First-principles data

compound, symmetry, case, functional, remark, calculated maximum gap around the Fermi energy [eV]
B4Ba5F2O10, C2/c, "Be atom occupying a B lattice site (Be_B) (site 2 of 2), 1 out of 8", HSE12, doubtful, 3.533